First-principles data

Calculations on Ge7STe6 [R-3m] (on the lattice of Sn7STe6) with hybrid DFT (HSE06) yield a computed smallest valence-to-conduction band gap at the same k-point of 1.052 eV.

With hybrid DFT (HSE06), we obtain for MgTl2GeS4 [#121] a computed smallest valence-to-conduction band gap at the same k-point of 1.483 eV and a directionally averaged hole effective mass (harmonic mean) of 0.672 m_e.

Calculations on In2Al3GaAs4P2 [Cm] (at 3 GPa) with GW (G0W0@r2SCAN) yield a computed smallest valence-to-conduction band gap at the same k-point of 1.537 eV.

Calculations on BeTe [F-43m] with DD-RSH-CAM yield a computed smallest valence-to-conduction band gap at the same k-point of 4.656 eV. In the lab, it shows a smallest direct gap of 4.2 eV.

Calculations on Ga4InBSb6 [#156] with r2SCAN0 yield a computed smallest valence-to-conduction band gap at the same k-point of 0.632 eV.

With hybrid DFT (HSE06), we obtain for Mg5Se3Te2 [#44] a computed smallest valence-to-conduction band gap at the same k-point of 2.741 eV.

With DD-r2SCANH+SOC, we obtain for YK2O6Br [#225] (with the lattice vectors of K2YO6I) a computed smallest valence-to-conduction band gap at the same k-point of 3.341 eV.

With HSE06+D3(BJ), we obtain for ZnN6 [#14] (under biaxial strain of +1% in the (001) plane) a computed smallest valence-to-conduction band gap at the same k-point of 5.310 eV.

With DD-RSH-CAM, we obtain for lime (calcia) (under biaxial strain of +1.6% in the (111) plane) a computed smallest valence-to-conduction band gap at the same k-point of 7.560 eV. Experimentally, unstrained CaO (NaCl type, Fm-3m) has a smallest direct gap of 6.88 eV (single crystal, 2 K, direct gap at X point).

With WC, we obtain for zinc-blende CdTe [F-43m] (+0.5% uniaxial strain along [111]) a computed smallest valence-to-conduction band gap at the same k-point of 0.521 eV. In experiments on unstrained CdTe (F-43m), the band gap is 1.47 eV (300 K).

Calculations on Cu2GeSSe2 [#36] (under biaxial strain of -1.2% in the (010) plane) with HLE16 yield a computed smallest valence-to-conduction band gap at the same k-point of 0.685 eV.

With DFT (r2SCAN), we obtain for ZnMg2O3 [#15] a computed smallest valence-to-conduction band gap at the same k-point of 3.727 eV.

Calculations on Sc3Al2N5 [R-3m] (+2% biaxial strain in the (0001) plane) with hybrid DFT (HSE06) yield a computed smallest valence-to-conduction band gap at the same k-point of 2.886 eV, an elastic strain energy of 13.99 meV per atom and an average in-plane stress (σxx + σyy)/2 (tensile > 0) of 10.77 GPa.

With DD-r2SCANH, we obtain for Zr2HfS6 [#148] a computed smallest valence-to-conduction band gap at the same k-point of 2.489 eV.

With B1WC, we obtain for HgBiOSe [C2] (on the lattice of HgBiOS) a computed smallest valence-to-conduction band gap at the same k-point of 2.313 eV.

Calculations on ZnSnSeTe [#186] with hybrid DFT (HSE06) yield a computed smallest valence-to-conduction band gap at the same k-point of 1.304 eV.

Calculations on In2Tl3Cl2Br3 [#8] ((001) in-plane biaxial strain of +2.4%, no out-of-plane cell relaxation) with DFT (LDA) yield a computed smallest valence-to-conduction band gap at the same k-point of 1.370 eV.

With WC, we obtain for HgMg3Te4 [#215] a computed smallest valence-to-conduction band gap at the same k-point of 1.102 eV.

With HSEsol+SOC, we obtain for Ga5AlN6 [Pmm2] a computed smallest valence-to-conduction band gap at the same k-point of 3.272 eV.

Calculations on WZn3N4 [#121] with hybrid DFT (HSE06) yield a computed smallest valence-to-conduction band gap at the same k-point of 3.507 eV.

Calculations on AlInMgO4 [#160] (+3% [0001] uniaxial strain, lateral dimensions fixed) with hybrid DFT (HSE06) yield a computed smallest valence-to-conduction band gap at the same k-point of 4.308 eV.

With DFT (r2SCAN), we obtain for InGa2Al3As6 [P3m1] (+1.5% biaxial strain in the (0001) plane) a computed smallest valence-to-conduction band gap at the same k-point of 0.841 eV.

Calculations on Rb4CsH5 [R-3m] with DFT (PBEsol) yield a computed smallest valence-to-conduction band gap at the same k-point of 2.464 eV.

With hybrid DFT (HSE06), we obtain for zinc(II) oxide [#216] (-2.4% [001] uniaxial strain) a computed smallest valence-to-conduction band gap at the same k-point of 2.331 eV, an elastic strain energy of 1.294 meV per atom and a uniaxial stress (+ tensile, − compressive) of -1.383 GPa. In experiments on unstrained ZnO (zinc blende, F-43m), the band gap is 3.27 eV.